Computed values

wurtzite gallium mononitride [No. 186], Fe interstitial, charge +3, spin 5/2, about C3v symmetry, nucleus: Ga with 4 N at 1.93 to 2.05 Å, 3.99 Å from the atom with the most spin, mean of 3 alike by r2SCAN on HSE06 geometries (remark: the isotropic part lacks core polarization; in a test radical the isotropic part was over 25% off the all-electron value) -> isotropic ⁶⁹Ga hyperfine coupling a 12.8 MHz, axial ⁶⁹Ga hyperfine coupling b (A∥ = a + 2b) 2.09 MHz